Simulation summary

We ran DFT (PBEsol) on the band of the skeletal bend at CH bonded to two C (mixed with the skeletal bend at CH bonded to two C and Cu; the 4th highest in wavenumber of 5 such; one mode per cell) at the reacting site after the step aniline → NHPh* + H* (aniline dissociates at a bond to H) on adsorbate-free Cu(111) (supercell cross-section 0.9 nm²) (remark: such values missed their lab check in r2SCAN+rVV10; the product may have lower forms) and found that its harmonic wavenumber is 599 cm-1.
When the band of the Si-O stretch of OH bonded to Si (mixed with the motion of the slab's own bonds; the lower in wavenumber of 2 such; one mode per cell) at the reacting site before the step O-H* + SiH2I2 → O-SiH2I* + HI on amorphous SiO2 with 4.1 OH per nm² (1.5 nm² cell) is calculated with rev-vdW-DF2 (remark: such values missed their lab check in r2SCAN+rVV10; one small patch, and a learned potential made the glass; less sure, as it couples to atoms that were held), the harmonic wavenumber is 897 cm-1.
We ran rev-vdW-DF2 on the band of the twist of NH2 bonded to Hf and Si (one mode per cell) at the reacting site after the step N-H* + Hf(NMe2)4 → N-Hf(NMe2)3* + HNMe2 on β-Si$_{3}$N$_{4}$(0001) surface terminated with 6.0 NH$_{2}$ and 6.0 NH per nm² (supercell cross-section 1.5 nm²) (remark: such values missed their lab check in r2SCAN+rVV10; the product may have lower forms) and found that its harmonic wavenumber is 922 cm-1.
We ran rev-vdW-DF2 on the band of the wag of NH2 bonded to Al (mixed with the rock of NH2 bonded to Al; the 2nd highest in wavenumber of 3 such; 2 modes per cell) on AlN(0001), with NH2 on three in four of the top Al atoms and NH3 on the rest (1.0 nm² cell) (remark: the slab has an unscreened polarization field) and found that its harmonic wavenumber (intensity-weighted mean) is 699 cm-1.
When the band of the rock of CH3 bonded to Si (mixed with the antisymmetric Si-C stretch of CH3 bonded to Si; the 3rd highest in wavenumber of 3 such; 2 modes per cell) at the reacting site after the step Si-H* + SiMe3(NMe2) → Si-SiMe3* + HNMe2 on Si(110) with a full monolayer of H in on-top sites (supercell cross-section 1.3 nm²) is calculated with r²SCAN+rVV10 (remark: the product may have lower forms), the harmonic wavenumber (intensity-weighted mean) is 690 cm-1 and the harmonic wavenumber with D in place of H is 536 cm-1.
When the band of the S-C stretch of CH2 bonded to C and S (mixed with the rock of CH3 bonded to C; skeletal bend at Hf bonded to six O and S; one mode per cell) at the reacting site after the step OH* + EtSH → SEt* + H2O on hydroxylated ($\bar{1}$11) surface of monoclinic HfO$_{2}$ with 2.3 terminal OH/nm² and 2.3 bridging OH/nm² (supercell cross-section 1.3 nm²) is calculated with DFT (PBEsol) (remark: such values missed their lab check in r2SCAN+rVV10; the product may have lower forms), the harmonic wavenumber is 659 cm-1.
When B on Si's site next to F on C's site in 4H-SiC (space group P63mc) (4H polytype, charge 0, Cs symmetry, local vibrational mode: the highest of 2, mostly of atoms other than the defect's B and F, in a phonon gap) is calculated with HSE06 at r²SCAN's lattice (remark: its lab check passed, but had no case like this), the harmonic wavenumber is 724 cm-1.
When gaseous SiOF2⁺ (doublet, cation of: difluorooxosilicon) is calculated with ωB97X-D3(BJ), the harmonic wavenumber (mode 1 of 6 in ascending order) is 256 cm-1, the harmonic wavenumber (mode 2 of 6 in ascending order) is 299 cm-1, the harmonic wavenumber (mode 3 of 6 in ascending order) is 332 cm-1, the harmonic wavenumber (mode 4 of 6 in ascending order) is 836 cm-1, the harmonic wavenumber (mode 5 of 6 in ascending order) is 1131 cm-1 and the harmonic wavenumber (mode 6 of 6 in ascending order) is 1192 cm-1.
When gaseous TeF2 (name: tellurium difluoride) is calculated with ωB97X-D3(BJ), the harmonic wavenumber (mode 1 of 3 in ascending order) is 211 cm-1, the harmonic wavenumber (mode 2 of 3 in ascending order) is 643 cm-1 and the harmonic wavenumber (mode 3 of 3 in ascending order) is 664 cm-1.
We ran r2SCAN meta-GGA on the hydrogen-sodium pair ($\mathrm{H_{i}}$–$\mathrm{Na_{Cu}}$) in cuprite Cu$_{2}$O (charge 0, C1 but nearly Cs symmetry, local vibrational mode: the highest of 3) and found that its harmonic wavenumber is 1170 cm-1 and its harmonic wavenumber (D in place of the defect's H) is 840 cm-1.
We ran DFT (PBEsol) on the band of the antisymmetric Mo-F stretch of F bonded to Mo (mixed with the Mo-O stretch of OH bonded to Mo; bend of OH bonded to two Al; the higher in wavenumber of 2 such; one mode per cell) at the reacting site after the step O-MoF5* + H2O → O-MoF4(OH)* + HF (earlier: MoF6 binds at O-H and loses F as HF) on hydroxylated α-Al2O3(0001), with 15.3 bridging OH per nm² (1.4 nm² cell) (remark: such values missed their lab check in r2SCAN+rVV10; the product may have lower forms; less sure, as it couples to atoms that were held) and found that its harmonic wavenumber is 669 cm-1.
We ran DFT (PBEsol) on the band of the C-C stretch of CH bonded to two C and Ru (mixed with the bend of CH bonded to two C and Ru; the 3rd highest in wavenumber of 4 such; one mode per cell) at the reacting site after the step aniline → NHPh* + H* (aniline dissociates at a bond to H) on bare Ru(0001) (1.0 nm² cell) (remark: such values missed their lab check in r2SCAN+rVV10; the product may have lower forms) and found that its harmonic wavenumber is 958 cm-1.